{"formula": "Ag2GaAlS4", "sg": "I-4", "xc": "r2SCANh", "calculated Eg^dir [eV]": 2.73, "crystallographic density Dx [g/cm³]": 4.29, "energy relative to the most stable decomposition products [meV atom⁻¹]": 1}